Calculated properties

YAgSe2 in P2/m, #10 was studied in GGA-PBEsol (remark: without LO-TO splitting), where its highest-frequency Γ mode without LO–TO splitting equals 206 cm-1.
Ba2ZnO3 in Pnma, #62 was studied in HSE (remark: without LO-TO splitting), where its highest-frequency Γ mode without LO–TO splitting equals 500 cm-1.
Within HSE, BaPbSe2 in P63/mmc, #194 (remark: without LO-TO splitting) is found to have a highest-frequency Γ mode without LO–TO splitting of 170 cm-1.
Within HSE12, PtRh2Zn in Cmmm, #65 (remark: without LO-TO splitting) is found to have a highest-frequency Γ mode without LO–TO splitting of 236 cm-1.
Ni3Zn3Ge in R-3m, #166 was studied in PET-OMat-S (machine-learned potential) (remark: without LO-TO splitting), where its highest-frequency Γ mode without LO–TO splitting equals 280 cm-1.
Within r²SCAN, V3B4 in Immm, #71 (remark: without LO-TO splitting) is found to have a highest-frequency Γ mode without LO–TO splitting of 911 cm-1.
Zr4CN in Cmmm (+2% biaxial strain in the (010) plane) was studied in r²SCAN (remark: without LO-TO splitting), where its highest-frequency Γ mode without LO–TO splitting equals 579 cm-1.
Be4Si3CN8 in C2, #5 was studied in r2SCAN+D3(BJ) (remark: without LO-TO splitting), where its highest-frequency Γ mode without LO–TO splitting equals 1060 cm-1.
Mg3Cd2HgS6 in P3m1, #156 was studied in GGA-PBEsol (remark: without LO-TO splitting), where its highest-frequency Γ mode without LO–TO splitting equals 384 cm-1.
CdZn3Se2Te2 in Cm, #8 was studied in PET-OMAD-S (machine-learned potential) (remark: without LO-TO splitting), where its highest-frequency Γ mode without LO–TO splitting equals 208 cm-1.
GaAl2NP2 in P3m1, #156 (ε_biax = -1% in the (0001) plane) was studied in r²SCAN (remark: without LO-TO splitting), where its highest-frequency Γ mode without LO–TO splitting equals 601 cm-1.
Within GGA-PBEsol, Cs3KAu2AsP in Pm (-2% biaxial strain in the (001) plane) (remark: without LO-TO splitting) is found to have a highest-frequency Γ mode without LO–TO splitting of 298 cm-1.
Cs3Au3P2 in R-3m (+1.5% uniaxial strain along [11-20]) was studied in r²SCAN (remark: without LO-TO splitting), where its highest-frequency Γ mode without LO–TO splitting equals 307 cm-1.
Na3VS3Se in R3m (on the lattice of Ag3VS3Se) was studied in HSE (remark: without LO-TO splitting), where its highest-frequency Γ mode without LO–TO splitting equals 505 cm-1.
K2HgSiS4 in I-42m, #121 was studied in GGA-PBEsol (remark: without LO-TO splitting), where its highest-frequency Γ mode without LO–TO splitting equals 517 cm-1.
ZnSiO3 in Amm2 was studied in GGA-PBEsol (remark: without LO-TO splitting), where its highest-frequency Γ mode without LO–TO splitting equals 976 cm-1.